1. wurtzite-structure Al₀.₇₅Sc₀.₂₅N with 2.08% of its cation sites occupied by Y, zero stress, single Al₃₅Sc₁₂YN₄₈ SQS, lowest-energy unconstrained switching path found, 48 f.u. reversed: HSE06 on r2SCAN+rVV10 geometries (remark: not checked against measurements) polarisation switching barrier 70.4 meV per formula unit
2. wurtzite-structure GaN with 25% of its cation sites occupied by Sb, zero stress, single Ga₃₆Sb₁₂N₄₈ SQS, homogeneous polarization switching via the nonpolar h-BN-like phase: LDA (remark: not checked against measurements; an electronic state is unsure) polarisation switching barrier 414.6 meV per formula unit, energy of the polarization-reversed state with respect to the starting state, for a fixed dopant arrangement 38.2 meV per formula unit, spontaneous polarisation along c, taken as half the switched charge 125.2 μC cm⁻²
3. Pca2₁ ZrO₂ with 6.25% Cd on cation sites, compensated by vacancies on 3.12% of O sites, fully relaxed, one Zr₃₀Cd₂O₆₂ SQS, uniform switching through the tetragonal P4_2/nmc structure: r²SCAN (remark: not checked against measurements) polarisation switching barrier 31.6 meV per formula unit, energy of the polarization-reversed state with respect to the starting state, for a fixed dopant arrangement 23.9 meV per formula unit, spontaneous polarisation along c, taken as half the switched charge 43.2 μC cm⁻²
4. Al–Sc co-doped polar o-phase Hf₀.₅Zr₀.₅O₂ (Pca2_1) with Al on 6.25% and Sc on 6.25% of cation sites, compensated by vacancies on 3.12% of O sites, fully relaxed, one Hf₁₄Zr₁₄Al₂Sc₂O₆₂ SQS, uniform switching through the tetragonal P4_2/nmc structure: r2SCAN+rVV10 (remark: not checked against measurements; a more distorted form of the stress-free polar phase is lower; probably an upper bound) polarisation switching barrier 51.2 meV per formula unit
5. Pca2₁ HfO₂ with 3.12% Sr on cation sites, compensated by vacancies on 1.56% of O sites, (111)-oriented film at -2% epitaxial strain, biaxial, one Hf₃₁SrO₆₃ special quasirandom structure, uniform switching through the Pbcm phase, oxygen ions passing through the cation planes: GGA-PBEsol (remark: not checked against measurements) polarisation switching barrier 144.0 meV per formula unit, energy of the polarization-reversed state with respect to the starting state, for a fixed dopant arrangement -1.3 meV per formula unit, spontaneous polarisation along c, taken as half the switched charge 64.0 μC cm⁻²
6. Pca2₁ Hf₀.₂₅Zr₀.₇₅O₂ with an uncompensated oxygen-vacancy concentration of 4.69% of the O sublattice, fully relaxed, one Zr₂₄Hf₈O₆₁ SQS, uniform switching through the tetragonal P4_2/nmc structure: r2SCAN+rVV10 (remark: not checked against measurements) polarisation switching barrier 51.5 meV per formula unit, energy of the polarization-reversed state with respect to the starting state, for a fixed dopant arrangement 0.5 meV per formula unit, spontaneous polarisation along c, taken as half the switched charge 56.7 μC cm⁻²
7. polar orthorhombic (Pca21) ZrO₂ with Ge on 9.38% of the cation sites, 0 GPa, one Zr₂₉Ge₃O₆₄ quasirandom supercell, spatially uniform +P to −P switching, cross-plane oxygen motion through Pbcm: LDA (remark: not checked against measurements; the polar phase is strongly distorted) polarisation switching barrier 149.1 meV per formula unit, energy of the polarization-reversed state with respect to the starting state, for a fixed dopant arrangement -0.5 meV per formula unit, spontaneous polarisation along c, taken as half the switched charge 81.5 μC cm⁻²
8. Ce-doped Pca21 ZrO₂, 6.25% of cation sites, with (010)-layered dopants occupying adjacent cation planes in sequence, stress-free Zr₃₀Ce₂O₆₄ supercell, lowest-barrier unconstrained polarization reversal pathway found in 32 f.u.: r2SCAN+rVV10 (remark: not checked against measurements; its saddle is one of uniform reversal) polarisation switching barrier 31.6 meV per formula unit
9. wurtzite-structure Ga₀.₇₅Sc₀.₂₅N with 12.5% of its cation sites occupied by Y, zero stress, single Ga₃₀Sc₁₂Y₆N₄₈ SQS, homogeneous polarization switching via the nonpolar h-BN-like phase: HSE06 on r2SCAN+rVV10 geometries (remark: not checked against measurements) polarisation switching barrier 194.9 meV per formula unit
10. wurtzite-structure GaN with 4.17% of its cation sites occupied by B, zero stress, single Ga₄₆B₂N₄₈ SQS, homogeneous polarization switching via the nonpolar h-BN-like phase: HSE06 on r2SCAN+rVV10 geometries (remark: not checked against measurements) polarisation switching barrier 469.0 meV per formula unit
11. Pca2₁ ZrO₂ with Lu on 12.5% and Ta on 12.5% of the cation sites, zero stress, single Zr₂₄Lu₄Ta₄O₆₄ SQS, lowest-energy unconstrained switching path found, 32 f.u. reversed: GGA-PBEsol (remark: not checked against measurements) polarisation switching barrier 30.4 meV per formula unit
12. wurtzite-structure AlN with 33.3% of its cation sites occupied by Gd, (0001) film, in-plane biaxial strain -1%, a single quasi-random Al₃₂Gd₁₆N₄₈ configuration, best (lowest) unconstrained path found for reversing P in 48 f.u.: HSE06 on r2SCAN+rVV10 geometries (remark: not checked against measurements) polarisation switching barrier 17.9 meV per formula unit
13. Pca2₁ HfO₂ with 3.12% Ca on cation sites, compensated by vacancies on 1.56% of O sites, (111) film, 0% biaxial strain, Hf₃₁CaO₆₃ SQS cell, homogeneous polarization switching with polar and spacer layers interchanged: HSE06 on r2SCAN+rVV10 geometries (remark: not checked against measurements; may be too low, as this method's own top may lie elsewhere; another path to the same state is lower) polarisation switching barrier 61.4 meV per formula unit
14. polar orthorhombic (Pca21) HfO2 with W on 12.5% of the cation sites and compensating vacancies on 6.25% of the cation sites, stress-free, one quasi-random Hf26W4O64 cell, uniform polarization reversal through the tetragonal structure: r2SCAN+rVV10 (remark: not checked against measurements; the tetragonal structure is distorted) polarisation switching barrier 99.7 meV per formula unit, energy of the polarization-reversed state with respect to the starting state, for a fixed dopant arrangement 47.3 meV per formula unit, spontaneous polarisation along c, taken as half the switched charge 52.1 μC cm⁻²
15. Pca2₁ HfO₂ with Ga on 12.5% and Nb on 12.5% of the cation sites, 0 GPa, one Hf₂₄Ga₄Nb₄O₆₄ quasirandom supercell, spatially uniform +P to −P switching, cross-plane oxygen motion through Pbcm: LDA (remark: not checked against measurements) polarisation switching barrier 133.0 meV per formula unit, energy of the polarization-reversed state with respect to the starting state, for a fixed dopant arrangement 3.7 meV per formula unit, spontaneous polarisation along c, taken as half the switched charge 75.9 μC cm⁻²
16. Pca2₁ HfO₂ with 3.12% Ba on cation sites, compensated by vacancies on 1.56% of O sites, (111) film, in-plane biaxial strain +1%, a single quasi-random Hf₃₁BaO₆₃ configuration, best (lowest) unconstrained path found for reversing P in 32 f.u.: r2SCAN+rVV10 (remark: not checked against measurements) polarisation switching barrier 53.6 meV per formula unit
17. wurtzite AlN with Zn on 4.17% of the cation sites and Si on 4.17% of the cation sites, stress-free, one quasi-random Al44Zn2Si2N48 cell, uniform polarization reversal through the layered hexagonal structure: LDA (remark: not checked against measurements) polarisation switching barrier 218.0 meV per formula unit, energy of the polarization-reversed state with respect to the starting state, for a fixed dopant arrangement 0.7 meV per formula unit, spontaneous polarisation along c, taken as half the switched charge 137.1 μC cm⁻²
18. wurtzite-structure GaN with 8.33% of its cation sites occupied by B, (0001) film, in-plane biaxial strain -3%, a single quasi-random Ga₄₄B₄N₄₈ configuration, best (lowest) unconstrained path found for reversing P in 48 f.u.: HSE06 on r2SCAN+rVV10 geometries (remark: not checked against measurements) polarisation switching barrier 118.8 meV per formula unit
19. polar orthorhombic (Pca21) ZrO2 with La on 12.5% of the cation sites and compensating vacancies on 3.12% of the O sites, with the dopants filling adjacent cation planes in turn, normal to the polar phase's b axis, stress-free, Zr28La4O62 cell, lowest unconstrained path found for polarization reversal in 32 formula units: GGA-PBEsol (remark: not checked against measurements) polarisation switching barrier 32.5 meV per formula unit
20. AlN (wurtzite, P6_3mc), ε = -1% (biaxial), (0001) film, collective wurtzite-to-wurtzite inversion via the layered-hexagonal geometry: LDA (remark: not checked against measurements) polarisation switching barrier 490.9 meV per formula unit
21. polar orthorhombic (Pca21) ZrO2 with Ba on 3.12% of the cation sites and compensating vacancies on 1.56% of the O sites, (001) film at -1% biaxial strain, one quasi-random Zr31BaO63 cell, uniform polarization reversal with the polar and spacer layers swapping roles: HSE06 on r2SCAN+rVV10 geometries (remark: not checked against measurements) polarisation switching barrier 54.4 meV per formula unit
22. Pca2₁ HfO₂ with 3.12% Mn on cation sites, compensated by vacancies on 1.56% of O sites, stress-free cell, one SQS of composition Hf₃₁MnO₆₃, uniform +P to -P reversal, polar ↔ spacer layers: LDA (remark: not checked against measurements; another path to the same state is lower) polarisation switching barrier 140.8 meV per formula unit
23. wurtzite-structure Al₀.₇₅Sc₀.₂₅N with 8.33% of its cation sites occupied by La, zero stress, single Al₃₂Sc₁₂La₄N₄₈ SQS, lowest-energy unconstrained switching path found, 48 f.u. reversed: r²SCAN (remark: not checked against measurements) polarisation switching barrier 56.8 meV per formula unit
24. polar orthorhombic (Pca21) Hf0.5Zr0.5O2 with Sc on 6.25% of the cation sites and compensating vacancies on 1.56% of the O sites, (001) film at -1% biaxial strain, one quasi-random Hf15Zr15Sc2O63 cell, uniform polarization reversal with the polar and spacer layers swapping roles: HSE06 on r2SCAN+rVV10 geometries (remark: not checked against measurements) polarisation switching barrier 52.1 meV per formula unit
25. polar orthorhombic (Pca21) Hf₀.₅Zr₀.₅O₂ with Te on 3.12% of the cation sites, fully relaxed, one Zr₁₆Hf₁₅TeO₆₄ SQS, uniform switching through the tetragonal P4_2/nmc structure: r2SCAN+rVV10 (remark: not checked against measurements) polarisation switching barrier 70.0 meV per formula unit, energy of the polarization-reversed state with respect to the starting state, for a fixed dopant arrangement 0.5 meV per formula unit, spontaneous polarisation along c, taken as half the switched charge 51.9 μC cm⁻²
26. Zr-doped Pca21 HfO₂, 75% of cation sites, with (010)-layered dopants occupying adjacent cation planes in sequence, unclamped Zr₂₄Hf₈O₆₄ supercell, homogeneous polarization inversion that interconverts the polar and nonpolar layers: GGA-PBEsol (remark: not checked against measurements; another path to the same state is lower) polarisation switching barrier 102.6 meV per formula unit
27. Pca2₁ ZrO₂ with 6.25% Y on cation sites, compensated by vacancies on 1.56% of O sites, (111) film, -2% biaxial strain, Zr₃₀Y₂O₆₃ SQS cell, homogeneous polarization switching with polar and spacer layers interchanged: r2SCAN+rVV10 (remark: not checked against measurements) polarisation switching barrier 32.2 meV per formula unit, energy of the polarization-reversed state with respect to the starting state, for a fixed dopant arrangement 19.0 meV per formula unit, spontaneous polarisation along c, taken as half the switched charge 52.0 μC cm⁻², spontaneous polarization Ps perpendicular to the film plane 31.0 μC cm⁻²
28. titanium-doped wurtzite GaN (12.5% of the cation sites) with 4.17% compensating cation vacancies, zero stress, single Ga₄₀Ti₆N₄₈ SQS, homogeneous polarization switching via the nonpolar h-BN-like phase: r2SCAN+rVV10 (remark: not checked against measurements) polarisation switching barrier 334.6 meV per formula unit, energy of the polarization-reversed state with respect to the starting state, for a fixed dopant arrangement 21.1 meV per formula unit, spontaneous polarisation along c, taken as half the switched charge 131.6 μC cm⁻²
29. wurtzite Al0.83Sc0.17N with Gd on 4.17% of the cation sites, stress-free, one quasi-random Al38Sc8Gd2N48 cell, uniform polarization reversal through the layered hexagonal structure: r2SCAN+rVV10 (remark: not checked against measurements) polarisation switching barrier 173.2 meV per formula unit, energy of the polarization-reversed state with respect to the starting state, for a fixed dopant arrangement 0.8 meV per formula unit
30. Pca2₁ ZrO₂ with 6.25% Sc on cation sites, compensated by vacancies on 1.56% of O sites, (111) film, -2% biaxial strain, Zr₃₀Sc₂O₆₃ SQS cell, homogeneous polarization switching with polar and spacer layers interchanged: r²SCAN (remark: not checked against measurements) polarisation switching barrier 35.9 meV per formula unit, energy of the polarization-reversed state with respect to the starting state, for a fixed dopant arrangement 17.9 meV per formula unit, spontaneous polarisation along c, taken as half the switched charge 52.6 μC cm⁻²
31. polar orthorhombic (Pca21) HfO2 with Lu on 12.5% of the cation sites and Ta on 12.5% of the cation sites, stress-free, one quasi-random Hf24Lu4Ta4O64 cell, uniform polarization reversal with oxygen crossing the cation planes, through Pbcm: r²SCAN (remark: not checked against measurements) polarisation switching barrier 169.0 meV per formula unit, energy of the polarization-reversed state with respect to the starting state, for a fixed dopant arrangement 0.0 meV per formula unit, spontaneous polarisation along c, taken as half the switched charge 69.2 μC cm⁻²
32. orthorhombic Pca2_1 ZrO₂:Sc (6.25% of cation sites) with compensating vacancies on 1.56% and additional uncompensated vacancies on 1.56% of the O sites, stress-free cell, one SQS of composition Zr₃₀Sc₂O₆₂, uniform +P to -P reversal, polar ↔ spacer layers: GGA-PBEsol (remark: not checked against measurements) polarisation switching barrier 34.0 meV per formula unit, energy of the polarization-reversed state with respect to the starting state, for a fixed dopant arrangement 8.8 meV per formula unit, spontaneous polarisation along c, taken as half the switched charge 53.9 μC cm⁻²